{"formula": "Sb2O2(SO4)", "sg": "P21212, orthorhombic", "xc": "r2SCAN+rVV10", "calculated V(∂Eg^dir/∂V) [eV]": 1.44, "incompressibility K [GPa]": 27.2}
{"formula": "Ba3YSb2O9", "sg": "P-3m1, trigonal", "xc": "r²SCAN", "interband imaginary permittivity ε″ at 0.5 eV": 0.00, "interband imaginary permittivity ε″ at 0.75 eV": 0.00, "interband imaginary permittivity ε″ at 1 eV": 0.00, "interband imaginary permittivity ε″ at 1.25 eV": 0.00, "interband imaginary permittivity ε″ at 1.5 eV": 0.00, "interband imaginary permittivity ε″ at 2 eV": 1.2}
{"formula": "EuPtSn", "sg": "Pnma, orthorhombic", "xc": "r²SCAN", "N(EF) including spin-orbit coupling [per eV per atom]": 1.12}
{"formula": "Ta2Ga", "sg": "I4/mcm, tetragonal", "xc": "r²SCAN", "average Bader volume of Ta [Å³]": 17.0, "average Bader volume of Ga [Å³]": 16.2}
{"formula": "CsAgMgTe2", "sg": "I-4m2, tetragonal", "xc": "r2SCAN+rVV10", "conduction-band effective mass [m_e]": 0.21}
{"formula": "La2Fe3Sn5", "sg": "C2/m", "xc": "r²SCAN", "average Bader volume of La [Å³]": 23.4, "average Bader volume of Fe [Å³]": 16.5, "average Bader volume of Sn [Å³]": 26.3}
{"formula": "Ba8Pd3Pt2", "sg": "C2/m, monoclinic", "xc": "r²SCAN", "remark": "metallic, and in good metals electrons carry most of the heat", "Pugh's ductility index (B/G)": 2.18, "longitudinal sound velocity [km/s]": 2.36, "shear-wave speed cs [km/s]": 1.26, "average acoustic velocity [km/s]": 1.41, "Debye temperature [K]": 121, "minimal lattice thermal conductivity (k_min) [W m-1 K-1]": 0.23}
{"formula": "La3Fe2Si2N3", "sg": "I4/mmm, tetragonal", "xc": "r²SCAN", "worst-axis ρ0λ [×10⁻¹⁶ Ω m²]": 89.3, "degree of transport spin polarisation [%]": 65}